Calculated properties

monoclinic HfO2 (P21/c), N on O's site, on the O site with 4 Hf neighbours at a mean 2.20 Å, net spin 1 μB at charge 0 and 0 μB at charge -1, in a metastable form at charge 0
functional: DD-r²SCAN
remark: one charge is never the lowest (negative U); such values missed their lab check
Franck–Condon shift d_FC in charge state 0, from the geometry of charge state -1: 1.19 eV
S (q = 0, from the q = -1 geometry): 37
ħω_eff, charge state q = 0, along the 0/-1 configuration coordinate: 27 meV
Franck–Condon shift d_FC in charge state -1, from the geometry of charge state 0: 1.35 eV
S (q = -1, from the q = 0 geometry): 37
ħω_eff, charge state q = -1, along the 0/-1 configuration coordinate: 32 meV

α-quartz silica, substitutional Hg on the Si site, net spin 1 μB at charge +1 and 0 μB at charge 0
functional: DFT (r2SCAN)
remark: it has rearranged away from the named sites; the same atoms are lower as another defect; from an extrapolated curve; such values missed their lab check
Franck–Condon shift d_FC in charge state +1, from the geometry of charge state 0: 0.61 eV
S (q = +1, from the q = 0 geometry): 13

β-silicon nitride, interstitial Fe, net spin 2 μB at charge 0 and 3 μB at charge -1, in a metastable form at charge -1
functional: hybrid DFT (HSE06)
remark: such values missed their lab check
Franck–Condon shift d_FC in charge state 0, from the geometry of charge state -1: 1.83 eV
S (q = 0, from the q = -1 geometry): 36
ħω_eff, charge state q = 0, along the 0/-1 configuration coordinate: 48 meV
ħω_eff, charge state q = -1, along the 0/-1 configuration coordinate: 48 meV
FWHM at 0 K of the luminescence from hole capture by a centre of charge -1: 0.61 eV

silicon (Si), complex of Bi at a substitutional site and a Si vacancy, net spin 1 μB at charge 0 and 2 μB at charge -1
functional: hybrid DFT (HSE06)
remark: the spin is unsure; may be a broken-symmetry spin state; such values missed their lab check
Franck–Condon shift d_FC in charge state 0, from the geometry of charge state -1: 0.11 eV
S (q = 0, from the q = -1 geometry): 6.9
ħω_eff, charge state q = 0, along the 0/-1 configuration coordinate: 15 meV
Franck–Condon shift d_FC in charge state -1, from the geometry of charge state 0: 0.10 eV
S (q = -1, from the q = 0 geometry): 6.8
ħω_eff, charge state q = -1, along the 0/-1 configuration coordinate: 15 meV

gallium nitride (GaN), substitutional Li on the Ga site, net spin 2 μB at charge 0 and 1 μB at charge -1
functional: hybrid DFT (HSE06)
remark: from an extrapolated curve; such values missed their lab check
Franck–Condon shift d_FC in charge state 0, from the geometry of charge state -1: 0.48 eV
S (q = 0, from the q = -1 geometry): 12